Calculated properties

Formula; Space group; Case; Theory; Remark; Result
bare monoclinic-phase ZrO2 (-111) substrate; -; Cl atom (bonded to 2 Zr of the surface) of reacted SiH2Cl2 (split into ClH2Si (on O and Zr) and Cl (on Zr)), surface concentration Γ = 0.75 nm⁻²; PBEsol ΔSCF on r2SCAN+rVV10 geometries; "its lab check passed, but had no case like this; other products may be lower"; chlorine 2p3/2 ionisation energy referred to the adsorbate-free surface's vacuum level after calibration against a single measured line 203.38 eV
bare Mo(110); -; "bis(ethylcyclopentadienyl)ruthenium adsorbed on a full inhibitor layer of acetylacetone (enol) (bound by Hacac → C5H7O2* + ½ H2; 3.3 per nm²), less one molecule per cell,, 1.54 nm² cell, gas at 10 Pa"; transition-state theory on optB88-vdW//r2SCAN+rVV10; "not checked against measurements; with estimated vibrations"; log10 θ_mol,eq (fractional, non-reactive) at 250 °C -5.7
O dangling bond (backed by three Hf) near the interface of amorphous HfO2 on monolayer WS2; -; 1.9 Å into the a-HfO2 from interface 1; HSE06+D3(BJ); one site in one model; "net spin moment of the cell at charge 0 1 μB; shortest bond distance from the O atom, to a neighbouring Hf, charge state 0 2.394 Å; intrinsic atomic orbital charge, O atom, q = 0 -0.52 e; largest local magnetic moment by Hirshfeld analysis, on O, charge state 0 0.87 μB"
missing oxygen atom in amorphous In-Ga-Zn oxide with In, Ga and Zn in the atomic ratio 1:3:6; -; average of (2 In, 1 Ga, 1 Zn)-coordinated O sites; DFT (r2SCAN); "a learned potential made the glass; not checked against measurements"; E − ⟨E⟩ over O sites at q = +2 -0.37 eV
first-order saddle point along the gas-phase abstraction path from MoF5 + CH3 to MoF4 + CH3F; -; along the triplet reaction path; ωB97X-D3(BJ); -; "breaking molybdenum–fluorine bond distance 1.92 Å; MBO(Mo–F) for the breaking bond 0.69; incipient C–F bond distance 2.13 Å; BO_Mayer(C–F) of the forming bond 0.15"
gaseous Mo(EtCp)(CO)2; -; name: dicarbonyl(ethylcyclopentadienyl)molybdenum; ωB97M-V//ωB97X-D3(BJ); "not checked against measurements; a ground state's spin is unsure"; ionization energy (adiabatic, cation rearranged) 6.56 eV
decomposition of the OH adsorbate to H and O adatoms on aluminum-terminated theta-CuAl2(001); -; -; optB88-vdW//rev-vdW-DF2; the same calculation in rev-vdW-DF2 missed its lab check; activation energy from the adsorbed reactant 0.70 eV
amorphous phosphosilicate with a 1:8 phosphorus-to-silicon atom ratio (represented by Si32P4O74); -; reaction P=O + HF → P(F)-OH of one molecule with one P=O bond, one typical 1.45 Å bond, attacked P center with r_P–O = 1.45/1.55/1.55/1.59 Å, O of P=O coordinated by 1 P; r2SCAN on r2SCAN+rVV10 geometries; "barely checked against measurements; the glass is a bond-switching model; probably about 0.2 eV too low, to judge by coupled cluster on molecules"; "energy of the transition state with respect to the separated reactants (free molecule and glass) 0.67 eV; barrier height from the molecule's lowest-energy configuration adjacent to the bond 1.27 eV"
the gas-phase reaction NbCl5 + SiH4 → NbHCl4 + SiH3Cl; -; -; ωB97M-V//PBE0-D3(BJ) in PySCF; not checked against measurements; one-step activation enthalpy at 298 K relative to the separated reactants 69.5 kJ mol⁻¹
Si2N2O (amorphous, surface groups per nm²: 1.7 NH2, 3.4 OH, 3.4 NH); -; etch step (*NH)2(*O)SiF + H2O(g) → (*NH)(*O)SiF(OH) + *NH2 (H2O breaking the Si-N back bond), Si center with initial d(Si–F) = 1.59 Å, d(Si–O) = 1.64 Å and d(Si–N) = 1.69, 1.71 Å, breaking the 1.71 Å bond, cell area 1.18 nm²; r2SCAN+rVV10; "one patch of a glass that a learned potential made; one site of one small amorphous model; the surface is metastable, as it has a lower form"; "highest occupied orbital energy of the initial slab on the absolute vacuum scale -5.53 eV; E_LUMO − E_vac of the slab before reaction -1.09 eV; change in outward dipole moment per cell from the initial surface to the transition state -0.04 e Å; transition-state Hirshfeld charge of the reacting nitrogen atom -0.25 e"
clean surface of InGaZnO4 in the amorphous phase; -; "surface Ga atom (bonded to H and 3 O; 1.9 Å below the adsorbate-free surface's top heavy atom) beside reacted trisilylamine (split into H8NSi3 (on O and Zn) and H (on Ga)), surface concentration Γ = 0.86 nm⁻²"; PBEsol ΔSCF on r2SCAN+rVV10 geometries; "its lab check passed, but had no case like this; one small patch, and a learned potential made the glass; other products may be lower"; Ga 2p3/2 CLS relative to the substrate component 0.00 eV
the gas-phase dissociative ionization e⁻ + GaMe2(vinyl) → GaMe(vinyl) + CH3⁺ + 2 e⁻; -; -; ωB97M-V//ωB97X-D3(BJ); not checked against measurements; 0 K thermochemical threshold energy 13.00 eV
the aqueous cleavage of the Ge-Sn bond of GeH3-SnH3 (a cluster model of GeSn) by F⁻; -; 3 further explicit waters, etchant at 1 mol/L, direct path with no adduct; PBE0-D3(BJ)/SMD//B3LYP-D4; this method missed its lab check; "Gibbs free energy barrier at 25 °C (largest rise from the reactants or any preceding minimum) 146.1 kJ mol⁻¹; common logarithm of the transition-state theory (TST) rate per bond per second in 1 molar etchant at 25 °C -12.8"
diamond cubic Si; Fd-3m; interstitial Ta, charge +2, spin 3/2, about Td symmetry, nucleus: Si with 4 Si at 2.34 to 2.44 Å and 1 Ta at 2.49 Å, 2.49 Å from the atom with the most spin, mean of 4 alike; hybrid DFT (HSE06); "sensitive to the k-mesh; the isotropic part lacks core polarization"; "²⁹Si principal hyperfine coupling constant (smallest in magnitude) 10.5 MHz; ²⁹Si hyperfine parameter A2 (principal values ordered by magnitude) 10.5 MHz; ²⁹Si principal hyperfine coupling constant of largest magnitude 10.5 MHz"
monoclinic (P21/c) Hf0.5Zr0.5O2 with Ni on 6.25% of the cation sites and compensating vacancies on 3.12% of the O sites; -; stress-free, one quasi-random Hf15Zr15Ni2O62 cell; DFT (LDA); not checked against measurements; "shortest axis of the pseudocubic unit cell 5.071 Å; middle pseudocubic lattice parameter 5.134 Å; longest pseudocubic lattice parameter 5.232 Å"
outward O diffusion at IrSi(011) (Si-terminated); -; axes b < a < c, 1.3 O atoms/nm², from its most stable site up to 2.15 Å deep to that on the surface; r2SCAN+rVV10 + harmonic transition-state theory on rescaled rev-vdW-DF2 geometries and vibrations; not checked against measurements; "log₁₀ rate constant (s⁻¹) at 200 °C 3.0; log₁₀ rate constant (s⁻¹) at 300 °C 4.7; log₁₀ rate constant (s⁻¹) at 400 °C 6.0"
W(110) (clean surface); -; C atom (bonded to H and 2 C, and to 2 W of the surface) of intact adsorbed hexafluoroacetylacetone (enol), surface concentration Γ = 0.88 nm⁻²; r2SCAN ΔSCF on r2SCAN+rVV10 geometries; its lab check passed, but had no case like this; binding energy of the C 1s photoemission line (zero at the Fermi level, calibrated using one measured line) 284.49 eV
wurtzite gallium nitride; -; V_Ga–B_Ga pair, total magnetization (μB): 1 for q = -2, 0 for q = -3; hybrid DFT (HSE06); "the carrier changes its orbital on the way; from an extrapolated curve; such barriers missed their lab check, and real ones can be far lower"; Eb,p (classical, CC diagram, q = -3 before capture) 1.18 eV
wurtzite cadmium selenide; -; In_Cd defect, using elemental reference phases for the atomic chemical potentials; rev-vdW-DF2 with HSE06 band edges; not checked against measurements; "ΔHf (EF = E_VBM + Eg/2) -0.23 eV; most stable charge state with the Fermi level at midgap 1 e"
aqueous-phase conversion of [WO2Cl2(OH)(H2O)]⁻ to [WO2Cl2(OH)2]²⁻ with release of H⁺; -; -; ωB97M-V/SMD//B3LYP-D4 with no outer waters and a literature proton hydration energy; "this method missed its lab check; the method's mean absolute error on like measurements is 4.1 log units"; "pK_a at 25 °C 3.2; standard Gibbs free energy change for the reaction at 25 °C 18.4 kJ mol⁻¹"
SiO2 (amorphous, free surface OH: 1.4 nm⁻²); -; etch step (*O)3Si(OH) + HF(g) → (*O)2SiF(OH) + *OH (HF breaking the Si-O back bond), surface Si with pre-reaction bonds to O of 1.62, 1.64, 1.64 and 1.66 Å, of which the 1.64 Å one breaks, lateral cell area 1.45 nm²; HSE06-D3(BJ)//r2SCAN+rVV10 with a ωB97M-V cluster correction; "r2SCAN+rVV10 missed its lab check on barriers; one patch of a glass that a learned potential made; one site of one small amorphous model; the surface is metastable, as it has a lower form"; "transition-state energy relative to the separated reactants 0.61 eV; reverse barrier height 0.65 eV"
gaseous RhO3; -; name: rhodium trioxide; binary-encounter-Bethe (BEB) theory on Hartree-Fock orbitals with an ωB97M-V threshold; "not checked against measurements; its ionization threshold is unsure; Hartree-Fock's electronic state may differ from DFT's; spin-contaminated"; "peak electron-impact TICS 7.49 Å²; electron energy at the peak of the ionisation cross section 104 eV"
gaseous TaCl; -; name: tantalum monochloride; ωB97X-D3(BJ); a ground state's spin is unsure; r(Ta-Cl) 2.254 Å
SeO2⁻ + F dissociation channel of electron attachment to an isolated SeO2F molecule; -; -; PBE0-D3(BJ)//ωB97X-D3(BJ); not checked against measurements; 0 K thermochemical threshold energy -0.07 eV